Compound; Space group; Case; Method; Remark; Result
rhombohedral Hf2Zr2N3; R3m; (11-20) surface plane, film thickness 8.1 Å; PBE; -; surface energy per unit area 2.2 J/m^2
lead(II) oxide; -; ultrathin sheet; PBE; doubtful; lattice constant a 4.063 Å
iron disulfide; -; (001) slab, roughly 8 Å in thickness, outermost S sites occupied by Te; PBE; -; electron affinity χ 4.0 eV
zirconium carbosulfide MAX phase; P63/mmc; V(S)^0 defect, 32 atoms per supercell, pure elements as reference; LAK; doubtful: it includes the strain energy of another functional's geometry; defect formation enthalpy ΔH_f 4.2 eV
orthorhombic FeSbAs; Pmn21; (100) surface plane, film thickness 4.5 Å; PBE; doubtful; surface energy per unit area 1.0 J/m^2
monoclinic ordered InAl0.5Ga0.5O3; Cm; -; PBE; -; enthalpy of mixing ΔH_mix from the Cm end members InGaO3 and InAlO3 -4.739 meV atom⁻¹
Hf3ZrO8; P1; -; SevenNet-0 (machine-learned potential); -; average volume per atom 12 A^3/atom
Mg2HgZn2Te5; R3m; -; PBE; -; average volume per atom 33 A^3/atom
trigonal GeSi4C; P3m1; Bi(Ge) defect, 1/4 substitution; PBEsol; -; mean density of states in a window of roughly ±0.4 eV centred on E_F 0.215 states/eV per atom
hexagonal NbWS2Se2; P-6m2; P(S) defect, 1/8 substitution; rev-vdW-DF2; -; "lattice constant a 3.306 Å; c 12.53 Å; average nearest-neighbor distance at the 3-coordinate dopant site 2.453 Å; change in average atomic volume -0.528 %"
3R-molybdenum disulfide; R3m; ultrathin sheet, 1 monolayer; r2SCAN; -; direction-averaged hole mass m_h (harmonic mean) 0.558 m_0
monoclinic disodium hydrogen phosphate; P21; Cl(O) defect (site 4 of 4), 1/16 substitution; MS2; -; "total spin moment per cell 1 μB; maximum local spin moment 0.262 μB"